Computed values

Q: What does rev-vdW-DF2 give for solid Er(C11H20NO2)3 (C11H20NO2 has SMILES COCCN=C(C)C=C([O-])C(C)(C)C) (molecular crystal, space group P-1, 2 formula units per primitive cell)?
A: The mean distance between bonded erbium and oxygen atoms is 2.261 Å, the mean distance between bonded erbium and nitrogen atoms is 2.453 Å, the shortest intermolecular C···H distance is 2.71 Å, the shortest H···H contact between neighboring molecules is 2.22 Å and the shortest intermolecular O···H distance is 2.59 Å.